* gas-phase dissociative electron attachment e⁻ + InCl2(NHtBu) → InCl2 + NHtBu⁻: r²SCAN-D4//ωB97X-D3(BJ) (remark: not checked against measurements) thermochemical threshold energy at 0 K 1.84 eV
* Rh vacancy in the (331) surface of fcc Rh, non-reconstructed surface: RPBE (remark: not checked against measurements) formation energy (against the bulk) 0.52 eV
* Cu_6 on the α-cristobalite SiO2(101) surface, surface Cl concentration 4.9 nm⁻², most stable cluster geometry obtained, surface reaction not included: rev-vdW-DF2 (remark: the same calculation in r2SCAN+rVV10 missed its lab check; the program warned about an electronic state) energy to detach one atom as an isolated adatom 2.50 eV
* amorphous In-Ga-Zn oxide (In:Ga:Zn = 1:3:6), O atom (bonded to 3 Zn; 2.94 Å from the defect) at interstitial H (charge -1; as H on metal; nearest metals Zn at 1.6 Å, Ga at 2.4 Å, Zn at 2.8 Å, Zn at 2.9 Å and Zn at 3.0 Å): LAK on r²SCAN geometries (remark: such values missed their lab check; a learned potential made the glass; usually not the lowest form at this charge) quadrupole coupling C_Q of ¹⁷O 4.22 MHz
* [WO2F3(H2O)]⁻(aq), oct., spin mult. 1: B3LYP-D4/C-PCM with 12 explicit outer waters mean bond length from W to F 1.977 Å, mean bond length from W to oxo 1.735 Å, mean bond length from W to water 2.289 Å, number of hydrogen bonds donated to the outer waters 2, number of hydrogen bonds accepted from the outer waters 6
* CH2CHOH(ads) on Ru(0001): optB88-vdW//rev-vdW-DF2 (remark: the same calculation in rev-vdW-DF2 missed its lab check on binding energies) harmonic free energy of adsorption at 10 Pa (200 °C) -0.10 eV, harmonic free energy of adsorption at 10 Pa (300 °C) 0.18 eV, harmonic free energy of adsorption at 10 Pa (400 °C) 0.45 eV
* self-standing TiO2(010) film of 6 cationic layers derived from the bulk brookite structure, 9.2 x 5.4 x 5.1 Å reference cell for hkl, uncovered surfaces: r²SCAN+rVV10 (remark: the same calculation in HSE06 missed its lab check; the k-mesh can miss a band edge) ionisation energy (from the bulk band edge, mean of both faces) 7.44 eV
* rhombohedral zinc indium gallium oxide ZnInGaO4 (space group No. 160), Pt substituting for In (Pt_{In}): DFT-r2SCAN distance from the Pt atom to its nearest neighbour, O (charge +1) 2.05 Å, displacement of the Pt atom from the lattice site (charge +1) 0.01 Å, distance from the Pt atom to its nearest neighbour, O (charge 0) 2.07 Å, displacement of the Pt atom from the lattice site (charge 0) 0.01 Å